Simulation summary

* AuAgAl2O4 in P-6m2, #187: HSE06 computed band gap 1.41 eV
* MgCd2SnO4 in Imm2, at 15 GPa: HSE06 computed band gap 0.00 eV
* Al4Ga2N3As3 in Cm, #8, uniaxial strain ε = +1% along [010]: r²SCAN computed band gap 0.00 eV
* Ru8Ir in I4/mmm, #139: HSE06 computed band gap 0.00 eV
* ordered Cd0.125Zn0.875S0.75Se0.25 in P3m1, #156: LDA computed band gap 1.42 eV
* Ru7Rh in Fm-3m, #225: vdW-DF computed band gap 0.00 eV
* InPt4 in Imma, #74: HSE06 computed band gap 0.00 eV
* ordered SnSe0.5Te0.5 in Cm, #8: LDA (remark: doubtful: the gap is so narrow that the bands may be crossed or inverted) computed band gap 0.06 eV
* AuNi4Ti in F-43m, #216, under 10 GPa: PBEsol computed band gap 0.00 eV
* RuLa3Mg in Pm-3m, #221, ε_biax = -0.5% in the (001) plane: HSE06 computed band gap 0.00 eV
* ZrPd2RuSi4 in Pm: r²SCAN computed band gap 0.00 eV
* SnHf2S4Te2 in P3m1, #156: LDA computed band gap 0.00 eV
* Ir2Ti in I4_1/amd, #141, using the TiCo2 cell parameters: PBEsol computed band gap 0.00 eV
* C2N2Te3 in Pnma: GW (G0W0@r2SCAN) computed band gap 3.08 eV
* copper(III) fluoride in C2/m, #12: r2SCAN+D3(BJ) computed band gap 1.54 eV
* C30H18 in P2_1/c, #14, under 2 GPa: PBE0-1/3 computed band gap 4.23 eV
* C4H4TlI3N2 in P-1, #2: HSE06+D3(BJ) computed band gap 2.84 eV
* Ru2LaSrGe2 in P4mm, #99: LDA computed band gap 0.00 eV
* Mn2V3AlS8 in R-3m, on the lattice of Mn2Cr3AlS8: HSE06 computed band gap 1.45 eV
* ordered HfGe0.5Si0.5O4 in I-4, #82: HSE06 computed band gap 6.44 eV
* AlGa5N3As3 in P3m1, #156, ε_biax = +2.4% in the (0001) plane, all other strains zero: r²SCAN computed band gap 0.00 eV
* Sn2MgLu in P4/nmm, #129: WC computed band gap 0.00 eV
* PtTiS4 in P-3m1, #164, using the SnPtS4 cell parameters: HSE06+D3 computed band gap 0.94 eV
* BaSrCaPbSe4 in P-1, P2/m order: HSE06 computed band gap 2.80 eV